We ran band alignment (HSE06, as a correction to r2SCAN+rVV10) on the InTe (20-1) surface (C2/m, No. 12) (against: TiO2) and found that its HSE06 conduction band minimum of the most stable surface referenced to the rutile TiO2 CBM is 1.06 eV, its HSE06 hole injection barrier from rutile TiO2 is -3.17 eV and its limiting carrier injection barrier from rutile TiO2 (HSE06) is -3.17 eV.
When the (111) surface of Na3SbO (P1) is calculated with r2SCAN, the surface energy γ is 0.3 J m⁻².
When interstitial H in ilmenite-type CuVO3 (R-3) is calculated with r2SCAN, against HSE06's band edges, the donor level below the CBM is 0.55 eV, the distance of the deepest charge transition level from the closer band edge is 0.55 eV and the formation energy of H_i⁺ at the VBM is 0.10 eV.
We ran r2SCAN on a neutral aluminum vacancy in Ti2Cr2AlC3 (P6_3/mmc, No. 194) (μ_Al at the Al-rich limit) and found that its ΔEf is 2.5 eV.